Calculated properties

formula	space group	case	functional	result
CePtSi	I4_1md, No. 109	-	HSE12s	volume 20 Å³/atom
MgCd2Ga	Cmcm, No. 63	-	AM05	calculated band gap 0.0 eV
SrCaMgH6	P-3m1, No. 164	(2+2) SL	HSE06	calculated band gap 3.3 eV
MoCr5Al2	P-4m2	-	LAK	density of states within about 0.4 eV of the Fermi level 0.615 states/eV per atom